DFT results

formula  space group  method  result
C10H6Cu2N4  C2/c  r2SCAN+rVV10  hole effective mass along c 1.5 m_0; effective mass of holes in the b direction 18 m_0; m_h* normal to the bc plane 36 m_0
Na2Ag2ThS4  C2/m  DFT (r2SCAN)  effective mass of holes in the b direction 0.49 m_0; m*_h (7° off [10−1]) 3.7 m_0; hole effective mass m_h* at 27° from the (001) normal 8.4 m_0
SrPu(BO3)2  R-3  DFT (r2SCAN)  m_h* (ab plane) 5.7 m_0
PbPuO5  C2/c  DFT (r2SCAN)  effective mass of holes in the b direction 1.5 m_0; m_h* normal to the bc plane 3.6 m_0; hole effective mass along c 6.7 m_0
AgAlTe2  Pmn21  r2SCAN+rVV10  m_h* along a 0.20 m_0; hole effective mass along c 0.93 m_0; effective mass of holes in the b direction 2.0 m_0
Fr2NaAlP2  Ibam  r2SCAN+rVV10  hole effective mass along c 1.5 m_0; m_h* along a 1.6 m_0; effective mass of holes in the b direction 14 m_0
MgVN2  P2/c  DFT (r2SCAN)  hole effective mass at 4° from the c axis 0.50 m_0; effective mass of holes in the b direction 2.4 m_0; effective hole mass along a direction tilted 4° from the normal to the b–c plane 3.1 m_0
Pr5As2O10Cl  C2/m  DFT (r2SCAN)  hole effective mass along c 2.9 m_0; m_h* normal to the bc plane 7.4 m_0; effective mass of holes in the b direction 7.8 m_0
NaGa2VO6  C2/c  DFT (r2SCAN)  hole effective mass at 2° from the c axis 11 m_0; effective hole mass along a direction tilted 2° from the normal to the b–c plane 38 m_0
C22H22O4  P-1  r2SCAN+rVV10  effective hole mass along a direction 33° from the a axis 2.1 m_0; m*_h (3° off [10−1]) 2.4 m_0; m_h* (13° from b*) 6.1 m_0
FeSb(P2O7)2  Pna21  r2SCAN+U  m_h* along a 20 m_0
MnVF5  Immm  r2SCAN+U  hole effective mass along c 7.0 m_0
chalcopyrite In0.5Al0.5As  -  r2SCAN+rVV10  m_h* (ab plane) 0.49 m_0; hole effective mass along c 0.47 m_0
NiPdV2O8  P-3m1  r2SCAN+U  m_h* (ab plane) 1.8 m_0; hole effective mass along c 2.7 m_0
NaCa2CrCl8  P2/m  r2SCAN+U+rVV10  m_h* along a 7.2 m_0; effective mass of holes in the b direction 14 m_0; hole effective mass along c 15 m_0
MgSbO2Br  P21/m  r2SCAN+rVV10  hole effective mass at 18° from the c axis 0.49 m_0; effective mass of holes in the b direction 0.87 m_0; effective hole mass along a direction tilted 18° from the normal to the b–c plane 3.7 m_0
Ca2Ag3TaO6  C2/m  DFT (r2SCAN)  effective mass of holes in the b direction 1.9 m_0; effective hole mass along a direction tilted 8° from the normal to the b–c plane 2.2 m_0; hole effective mass at 8° from the c axis 5.5 m_0
MnZr4(PO4)6  R-3  r2SCAN+U  m_h* (ab plane) 5.4 m_0; hole effective mass along c 3.9 m_0
Ra2Ca2Bi2O  I4/mmm  r2SCAN+rVV10  m_h* (ab plane) 0.19 m_0; hole effective mass along c 2.1 m_0
BiAlSe  P21/m  r2SCAN+rVV10  effective mass of holes in the b direction 0.074 m_0; m*_h (11° off [10−1]) 2.3 m_0; m*_h (22° off [101]) 6.2 m_0
Cu6TaVS8  P-4m2  DFT (r2SCAN)  m_h* (ab plane) 0.97 m_0; hole effective mass along c 0.88 m_0
BaBiAsO6  P312  DFT (r2SCAN)  m_h* (ab plane) 6.2 m_0; hole effective mass along c 5.7 m_0
K2CeAs2O6  P-3m1  DFT (r2SCAN)  m_h* (ab plane) 3.8 m_0; hole effective mass along c 2.2 m_0
ordered KCaAs0.5P0.5  P4mm  r2SCAN+rVV10  m_h* (ab plane) 4.4 m_0; hole effective mass along c 5.6 m_0